Simulation summary

crystal	symmetry	system	theory	mode kinetic energy fraction on the defect P	squared amplitude of the normalised mass-weighted eigenvector on a Ga atom 2.28 Å from the defect P, larger of 2 such values	kinetic energy fraction of the mode localized on the smaller contributor of the 2 Ga neighbors at 2.28 Å from the defect P	angle of the mode eigenvector to the crystallographic c axis at the defect's phosphorus atom [deg]
wurtzite GaN	P63mc	P on N's site next to interstitial Ga, charge +3, Cs symmetry, local vibrational mode: the 3rd highest of 3, in a phonon gap	r2SCAN meta-GGA	0.70	0.11	0.10	90